First-principles data

Formula, Symmetry, Case, Functional, Result
PbThO4, Pca21, -, HSE06+D3, net moment 0.00 μB/atom
Cu2HgIn2S5, "Cm, monoclinic", -, r2SCANh, theoretical least direct gap 0.62 eV; density 5.40 g/cm³; energy above competing phases 14 meV/atom
BaIrSb2, "Cmcm, orthorhombic", "neutral barium monovacancy, barium-rich environment", r2SCAN, defect formation energy 3.81 eV
Sm2Mg2NiCuBi4, "R3m, rhombohedral", -, HSE06+D3, volume 24.1 Å³/atom